Q: What does PBE+D3 give for SbSn2 (No. 3) (constrained to the PbSn2 lattice) (remark: doubtful)?
A: The N(E) within ~0.4 eV of E_F is 0.552 states/eV per atom.

Task: estimate the optB88-vdW result for GeBiSbTe4 (R3m) (remark: doubtful: it includes the strain energy of another functional's geometry).
Answer: heat of formation -0.14 eV atom⁻¹

Q: What does PBEsol give for VNbO4 (Cmmm) (-4.5% uniaxial strain along [100])?
A: The maximum first-shell bond length around oxygen is 2.016 Å and the ⟨ε_⊥⟩ is 1.195 %.

Task: estimate the PBE result for TiPtPd2Si4 (Pm) (+4.5% shear strain between [010] and [001]).
Answer: N(E) within ~0.2 eV of E_F 0.537 states/eV per atom, energy difference ΔE with respect to the unstrained lattice 6.035 meV per atom and tangential stress 2.858 GPa